HSE12s predicts that TaWN (P4/nmm, #129) has a density of states within about 0.2 eV of the Fermi level of 0.226 states/eV per atom. DFT-PBEsol predicts that Ag7Zn2Ga2(010) surface (Imm2, #44) (5.9 Å film) (remark: doubtful) has a density of states within about 0.2 eV of the Fermi level of 0.268 states/eV per atom. HSE06+D3(BJ) gives a 2D form of W2ReS4Se2 (Cm, #8) (1 layer) a density of states within about 0.2 eV of the Fermi level of 0.189 states/eV per atom. BEEF-vdW gives TaCo2B4(010) surface (Immm, #71) (7.8 Å film) a density of states within about 0.2 eV of the Fermi level of 0.478 states/eV per atom. DFT (LDA) gives Pt5Al (P4/mmm, #123) a density of states within about 0.2 eV of the Fermi level of 1.144 states/eV per atom. TM predicts that Fe2Co2Al(10-11) surface (R-3m, #166) (9.9 Å film) has a density of states within about 0.2 eV of the Fermi level of 0.609 states/eV per atom, a spin polarisation near the Fermi level of -30.13 % and a largest spin moment on one atom of 2.844 μB. DFT (LDA) predicts that Hf3Ir2RhAl3(10-10) surface (P-62m, #189) (12.4 Å film) has a density of states within about 0.2 eV of the Fermi level of 0.636 states/eV per atom. DFT-PBEsol gives GdPdTl(10-10) surface (P-62m, #189) (20.0 Å film) a density of states within about 0.2 eV of the Fermi level of 0.860 states/eV per atom, a spin polarisation near the Fermi level of -19.78 % and a largest spin moment on one atom of 7.006 μB.